Formula, Case, Method, Remark, Minimum Hf–O bond length [Å], Hf-O bond length (max) [Å], d(Hf–N_ads) [Å]
hydroxyl-covered monoclinic HfO₂(1̄11) with OH densities of 2.3 nm⁻² (terminal) and 2.3 nm⁻² (bridging), "surface Hf atom (bonded to 6 O, and to N of the adsorbate; 1.5 Å below the adsorbate-free surface's top heavy atom) beside the adsorbed product of the step O-H* + O-Hf(NEt2)3* → (O)2Hf(NEt2)2* + HNEt2 (earlier: Hf(NEt2)4 binds at O-H and loses NEt2 as HNEt2), at a coverage of 0.76/nm²", r2SCAN+rVV10, the product may have lower forms, 2.03, 2.20, 2.33